First-principles data

Within B3LYP, Cd4S3Se in P3m1 (-1.5% biaxial strain in the (0001) plane) is found to have a theoretical band gap E_g of 1.84 eV.
Within DFT-PBEsol, SrCaAsI in Pmm2 is found to have a mean atomic volume of 43.1 Å³ per atom.
Within DFT-PBE, simple cubic germanium is found to have a density of electronic states g(E) within roughly 0.2 eV on either side of the Fermi level of 0.482 states/eV per atom, an average Fermi velocity of 14.11 10⁵ m/s, a Voigt–Reuss–Hill shear modulus of 23.73 GPa, an E_VRH of 63.85 GPa, an elastic constant C11 of 147.1 GPa and an elastic constant C12 of 29.65 GPa. In experiments on Ge (Fd-3m), the shear modulus is 54.5 GPa (isotropic aggregate from single-crystal data) and the Young's modulus is 131.6 GPa (isotropic aggregate from single-crystal elastic data).
ordered Sn0.25Si0.75 in P2_1/m was studied in DFT-PBE, where its mean atomic volume equals 23.7 Å³ per atom.
Within DFT (r2SCAN), AuCo2Sn in P-6m2 is found to have a density of electronic states g(E) within roughly 0.2 eV on either side of the Fermi level of 0.554 states/eV per atom, an average Fermi velocity of 3.939 10⁵ m/s, a DOS spin polarization near E_F of -35.43 % and a highest spin magnetic moment among all atomic sites of 1.527 μB.
Ti4C3 in R-3m (+1.5% biaxial strain in the (10-10) plane) was studied in PET-OMAD-S (machine-learned potential), where its mean atomic volume equals 12.6 Å³ per atom.
Sn2Ge5Si5 in P3m1 was studied in GFN1-xTB (tight binding), where its mean atomic volume equals 24.7 Å³ per atom.
Within HSE06@PBE, YH2F in P4/mmm (pressure: 3 GPa) is found to have a theoretical band gap E_g of 3.59 eV.